* La2Fe2AlSn in Pnma: PBE unit-cell edge length a 7.486 Å, unit-cell parameter b 4.189 Å, c 16.51 Å
* fcc Ni, face-centered cubic starting structure: r2SCAN mean density of states in a window of roughly ±0.2 eV centred on EF 1.285 states/eV per atom, mean carrier speed at the Fermi energy 3.426 10⁵ m/s, spin polarisation in the vicinity of the Fermi level -77.57 %, GH 107.0 GPa, E_VRH 277.2 GPa, stiffness matrix element C11 315.8 GPa; vs measured: shear modulus 80 GPa, Young's modulus 210 GPa (approximate), C11 248.1 GPa (fcc, 298 K)
* TiMoRu3Ir3 in P4mm: r2SCAN formation energy from the elements -0.36 eV per atom
* hafnium zirconium oxide (Hf₂Zr₃O₁₀) in R3̄m, (0001)-plane biaxial strain: +3%: TPSS hole effective mass (harmonic mean over directions) 0.711 m₀
* c-BN: GFN1-xTB (tight binding) bulk modulus 390 GPa; vs measured: bulk modulus 400 GPa (cubic)
* NbRuCuAl intermetallic in Pmmm, (001)-plane biaxial strain: +1.6%: PBEsol mean atomic volume 14.5 Å³ per atom
* ZrOSe in F-43m: MACE-MPA-0 (machine-learned potential) mean atomic volume 18.4 Å³ per atom
* GaN in P63/mmc: HSE06@PBE calculated band gap 2.46 eV; vs measured: GaN (2H, P63mc): band gap 3.4 eV